r2SCAN run on Ga₂MgTeSe₃ (P1) (remark: signs depend on the cell's orientation) finished: second-order non-linear optical coefficient d14 = 33.8 pm/V, second-order non-linear optical coefficient d32 = 10.5 pm/V, second-order non-linear optical coefficient d11 = 8.60 pm/V, second-order non-linear optical coefficient d13 = 7.15 pm/V, second-order non-linear optical coefficient d23 = -7.00 pm/V, second-order non-linear optical coefficient d31 = -6.62 pm/V
r2SCAN run on Ba5(BO3)3(CN) (C2221) (remark: signs depend on the cell's orientation) finished: second-order non-linear optical coefficient d14 = 0.52 pm/V
r2SCAN run on Ag₂BaGeSeS₃ (Cm) (remark: signs depend on the cell's orientation) finished: second-order non-linear optical coefficient d12 = 11.3 pm/V, second-order non-linear optical coefficient d13 = -7.76 pm/V, second-order non-linear optical coefficient d33 = 1.44 pm/V, second-order non-linear optical coefficient d31 = 0.73 pm/V, second-order non-linear optical coefficient d32 = 0.59 pm/V, second-order non-linear optical coefficient d11 = 0.13 pm/V
r2SCAN run on Hf₂Sb₂S₇ (Imm2) (remark: signs depend on the cell's orientation) finished: second-order non-linear optical coefficient d33 = -27.9 pm/V, second-order non-linear optical coefficient d31 = 25.6 pm/V, second-order non-linear optical coefficient d32 = -17.1 pm/V
r2SCAN run on PtSi₃As₂ (P1) (remark: signs depend on the cell's orientation) finished: second-order non-linear optical coefficient d16 = -117 pm/V, second-order non-linear optical coefficient d12 = -76.0 pm/V, second-order non-linear optical coefficient d14 = 66.6 pm/V, second-order non-linear optical coefficient d22 = -46.1 pm/V, second-order non-linear optical coefficient d11 = 34.5 pm/V, second-order non-linear optical coefficient d23 = -31.5 pm/V
r2SCAN run on half-Heusler NiErSb (remark: signs depend on the cell's orientation) finished: second-order non-linear optical coefficient d14 = -202 pm/V